Simulation summary

- cubic RuIrCuZn (#216), at the lattice parameters of FeIrCuZn: DFT (PBEsol) Fermi-surface average of vF 2.390 10⁵ m/s